First-principles data

Ca3EuCl4F4 [P4mm] was studied in HSE06 hybrid DFT, where its calculated band gap equals 3.2 eV.
Within HSE06 hybrid DFT, KHgCoCl6 [C2] is found to have a calculated band gap of 2.3 eV.
La2Co2PdP4 [P-4m2] was studied in r2SCAN meta-GGA, where its nearest neighbours (Co–P) equals 2.29 Å, its nearest neighbours (P–P) equals 2.36 Å, its nearest neighbours (Pd–P) equals 2.45 Å and its nearest neighbours (La–P) equals 3.01 Å.
Cs2RbVBr6 [Fm-3m] was studied in r2SCAN+U+rVV10, where its highest NQR line (Br) equals 68.1 MHz.
Within r2SCAN+rVV10, K2PbZn2S4 [C2/m] is found to have a nearest neighbours (Zn–S) of 2.27 Å, a nearest neighbours (Pb–S) of 2.92 Å and a nearest neighbours (K–S) of 3.24 Å.
SrRhNpO6 [P-31c] was studied in r2SCAN meta-GGA, where its electrons per atom (filled shells, Rh 4d) equals 7.1, its band centre from the valence band top (filled shells, Rh 4d) equals -2.75 eV, its electrons per atom (filled shells, Np 6d) equals 1.7, its band centre from the valence band top (filled shells, Np 6d) equals -4.72 eV, its electrons per atom (filled shells, Np 5f) equals 3.5 and its band centre from the valence band top (filled shells, Np 5f) equals -2.72 eV.
LaAl3H12 [R-3m] was studied in r2SCAN shifted to the HSE06 gap, where its onset of direct absorption at 1 per μm equals 5.20 eV, its calculated onset above band gap equals 0.43 eV, its onset of direct absorption at 10 per μm equals 5.66 eV, its direct absorption at 589 nm equals 0.00 per μm and its efficiency of an ideal solar cell 0.5 μm thick by direct absorption equals 0.0 %.
Tl2CeUO6 [Fm-3m] was studied in r2SCAN meta-GGA, where its electrons per atom (filled shells, O 2p) equals 4.6 and its band centre from the valence band top (filled shells, O 2p) equals -2.22 eV.
Within HSE06 hybrid DFT, Na2MgZrTe4 [P2/m] is found to have a calculated least direct gap of 0.67 eV, a calculated band gap with spin-orbit coupling of 0.36 eV and a calculated least direct gap with spin-orbit coupling of 0.36 eV.
Within r2SCAN meta-GGA, Na2Ag2PuSe4 [C2/m] is found to have a sizes of spin moments (with spin-orbit coupling, Pu) of 4.11 μB.
C12H14AgF6N6P [C2/c] was studied in r2SCAN+rVV10 shifted to the HSE06 gap, where its refractive index at 589 nm (at 33° from a) equals 1.62, its refractive index at 589 nm (along b) equals 1.84 and its refractive index at 589 nm (at 50° from c) equals 1.96.
Within r2SCAN meta-GGA, BaGa2Al2 [I4/mmm] is found to have an interband ε2 (0.5 eV) of 28, an interband ε2 (0.75 eV) of 29, an interband ε2 (1 eV) of 22, an interband ε2 (1.25 eV) of 22, an interband ε2 (1.5 eV) of 23 and an interband ε2 (2 eV) of 32.
Within r2SCAN meta-GGA, Pu2O5 [C2/c] is found to have an electron density of states mass of 6.5 m_e, an effective density of conduction states at 300 K of 4.1e+20 per cm³, a distance to the next conduction band of its spin of 0.02 eV, a distance to the conduction bottom of the other spin of 1.03 eV, a hole mass of 1.6 m_e and a hole density of states mass of 1.1 m_e.
KCe2NbO6 [C2/m] was studied in r2SCAN+U, where its calculated least direct gap equals 1.33 eV.
Within r2SCAN+rVV10, K2HfTeSe2 [Cmcm] is found to have a mean Bader basin volume (K) of 23.2 Å³, a mean Bader basin volume (Hf) of 15.2 Å³, a mean Bader basin volume (Te) of 58.7 Å³ and a mean Bader basin volume (Se) of 38.3 Å³.
AgMnTaS4 [Imma] was studied in r2SCAN meta-GGA, where its elastic constant (C11) equals 121 GPa, its elastic constant (C12) equals 44.0 GPa, its elastic constant (C13) equals 49.7 GPa, its elastic constant (C22) equals 94.6 GPa, its elastic constant (C23) equals 65.6 GPa and its elastic constant (C33) equals 86.8 GPa.